Calculated properties

| crystal | symmetry | case | method | remark | ω_max(Γ) [1/cm] |
|---|---|---|---|---|---|
| Mn3HfP2 | I4mm | with the lattice vectors of HfTi3P2 | PBEsol | without LO-TO splitting | 325 |